crystal  symmetry  functional  bulk modulus B_0 [GPa]
hexagonal ordered W0.5Mo0.5Si2N4  P-6m2, no. 187  r2SCAN+rVV10  133
tetragonal YSc2ZrN4  I4/mmm, no. 139  r2SCAN  214